## Na2TiGeO5 [P4/nmm], neutral Ge vacancy, 36-atom cell
DFT (LDA) results
computed energy gap between occupied and unoccupied states: 0.959 eV

## Cd3S2Te [P63mc], neutral Cd-on-Te antisite, 48-atom cell, from the pure elements
MACE-MPA-0 (machine-learned potential) results
E_form: 1.89 eV

## GaAl₃P₃As [Cm, #8], substitutional silicon on the gallium site, site fraction 1/4
hybrid DFT (HSE06) results
computed maximum gap around the Fermi energy: 2.042 eV
computed energy gap between occupied and unoccupied states: 0.000 eV

## TiPo [P6₃/mmc, #194], substitutional antimony on the polonium site, site fraction 1/18
SOGGA results
remark: doubtful: the cells may differ in a second way, such as a distortion that only some of them made, so their differences needn't come from the stated change
density of states within about 0.4 eV of the Fermi energy: 1.138 states/eV per atom

## Co₄CuAl₅ [P4/mmm, #123], substitutional tin on the aluminum site (site 1 of 3), 10% Sn-doped
DFT (r2SCAN) results
density of states within about 0.4 eV of the Fermi energy: 0.454 states/eV per atom

## Zr₃Ir₂NiZnAl₂(010) [Amm2, #38], 6.1-Å-thick slab
hybrid DFT (HSE06) results
remark: doubtful: it includes the strain energy of another functional's geometry
γ_surf: 2.33 J m⁻²

## Ca₂N₂S(010) [C2/c, #15], 3.9-Å-thick slab
hybrid DFT (HSE06) results
computed minimum vertical band gap: 1.035 eV

## stannite Cu₂CdSiTe₄ [I4̄2m, #121], substitutional cobalt on the cadmium site, site fraction 1/4
DFT-PBEsol results
energy of substitution: 1.49 eV

## Ti₂MoAlC₂ [P6₃mc, #186], neutral titanium-on-aluminum antisite defect, 48-atom supercell
DFT-PBEsol results
density of states within about 0.4 eV of the Fermi energy: 0.405 states/eV per atom

## LaLuTa₂O₈ [P2, #3], substitutional tin on the tantalum site (site 2 of 2), site fraction 1/4
DFT-PBEsol results
net spin magnetisation per cell: 1 Bohr magnetons
largest local spin magnetic moment μ_spin: 0.213 Bohr magnetons

## HgZn₄STe₄(100) [Imm2, #44], 4.3-Å-thick slab
hybrid DFT (HSE06) results
EA: 3.04 eV

## SrMg₄La₅ [P4/mmm, #123], neutral magnesium-on-lanthanum antisite defect (13-fold site), 40-atom supercell, referenced to the pure elements
OFR2 results
remark: doubtful: it includes the strain energy of another functional's geometry
E_form: 0.21 eV

## MgTiCu₄In₂ [P4/mmm, #123], substitutional palladium on the copper site, site fraction 1/16
r2SCAN+SOC results
remark: doubtful: it includes the strain energy of another functional's geometry
energy of substitution: -1.09 eV

## BaPdIn(110) [P2₁3, #198], 10.1-Å-thick slab
DFT (LDA) results
density of states within about 0.2 eV of the Fermi energy: 0.665 states/eV per atom

## HfTa₃C₄ [Cmmm, #65], neutral vacancy on the tantalum sublattice (site 2 of 2), 32-atom supercell
DFT (LDA) results
density of states within about 0.4 eV of the Fermi energy: 0.252 states/eV per atom

## Mg5Si3 [Fmmm], As substituting for Si (5-fold site), 1 in 12
DFT-PBEsol results
density of states within about 0.4 eV of the Fermi energy: 0.333 states/eV per atom

## SnPtO₄(110) [I4₁md, #109], 9.3-Å-thick slab
DFT (LDA) results
remark: doubtful: it includes the strain energy of another functional's geometry
γ_surf: 1.89 J m⁻²

## YMoN₃(010) [P2₁/m, #11], 7.3-Å-thick slab
optB86b-vdW results
remark: doubtful: it includes the strain energy of another functional's geometry
γ_surf: 1.33 J m⁻²

## Ni₅Al(101̄0) [P6̄2m, #189], 14.9-Å-thick slab
DFT (LDA) results
remark: doubtful: it includes the strain energy of another functional's geometry
γ_surf: 3.36 J m⁻²

## MoPAs [Cmc21], (010) surface, 11.5 Å film
DFT-PBEsol results
γ_surf: 1.24 J m⁻²

## IrIn2 [I4/mcm], (101) surface, 12.8 Å film
DFT (LDA) results
computed band-gap energy: 0.00 eV

## La₂Cu₂O₅(010) [Pbam, #55], 10.4-Å-thick slab
TM results
work function: 4.01 eV

## Li₃SbNi₂O₆ [C2/m, #12], neutral lithium self-interstitial, 36-atom supercell, referenced to the pure elements
DFT (r2SCAN) results
E_form: 0.93 eV

## SrAuP(100) [Cmc2₁, #36], 12.0-Å-thick slab
MS1 results
EA: 3.52 eV

## Hf₂CN₄ [P3̄m1, #164], substitutional bismuth on the hafnium site, site fraction 1/8
AM05 results
remark: doubtful: the moment doesn't fit the electron count, so bands are partly filled on this k-mesh
net spin magnetisation per cell: 0.840 Bohr magnetons
largest local spin magnetic moment μ_spin: 0.103 Bohr magnetons

## NaLi₂LaP₂ [P3̄m1, #164]
LDA+SOC results
cell volume per atom: 18.0 A^3/atom

## BaMnFeAs2 [I-4m2], (100) surface, 7.9 Å film
DFT (r2SCAN) results
γ_surf: 0.83 J m⁻²

## Mn(0001) [R3̄m, #166], 9.9-Å-thick slab
hybrid DFT (HSE06) results
remark: doubtful: it includes the strain energy of another functional's geometry
γ_surf: 2.93 J m⁻²

## ordered Ta₀.₅Nb₀.₅Sn₂ [I4/mcm, #140], substitutional lead on the tin site, site fraction 1/16
DFT-PBEsol results
energy of substitution: 0.59 eV

## Mn₂Hf₃S₈ [C2/m, #12]
GAM results
largest local spin magnetic moment μ_spin: 4.471 Bohr magnetons

## La2Zn2In3 [P21/m], Ga substituting for Zn, 1 in 8
DFT (r2SCAN) results
cell parameter a: 4.746 Å
lattice parameter b: 7.429 Å
unit-cell edge length c: 10.47 Å
average bond length at the dopant site (5 nearest neighbors): 2.837 Å
per-atom volume change ΔV/V0: 0.117 %

## ordered Nb₃Al₀.₅Ga₀.₅ [Pm3̄, #200], neutral vacancy on the niobium sublattice, 32-atom supercell
DFT (r2SCAN) results
mean outward relaxation of the nearest neighbours around the defect: 0.011 Å
maximum host-atom displacement: 0.233 Å